DFT results

monoclinic PdPt₈W₂ [C2/m, #12] | r2SCAN meta-GGA | ⟨V_Bader⟩(W) 12.5 Å³ | ⟨V_Bader⟩(Pd) 14.2 Å³ | ⟨V_Bader⟩(Pt) 16.1 Å³
Y2RhSb [P21/m] | r2SCAN meta-GGA | ⟨V_Bader⟩(Y) 16.5 Å³ | ⟨V_Bader⟩(Rh) 29.7 Å³ | ⟨V_Bader⟩(Sb) 35.5 Å³
tetragonal BeLi₂S₄Si [I4̄, #82] | r2SCAN meta-GGA | ⟨V_Bader⟩(Li) 3.7 Å³ | ⟨V_Bader⟩(Be) 2.0 Å³ | ⟨V_Bader⟩(Si) 5.7 Å³ | ⟨V_Bader⟩(S) 31.8 Å³
tetragonal BeH₄Mg [I4₁/amd, #141] | r2SCAN meta-GGA | ⟨V_Bader⟩(Mg) 5.5 Å³ | ⟨V_Bader⟩(Be) 2.0 Å³ | ⟨V_Bader⟩(H) 10.4 Å³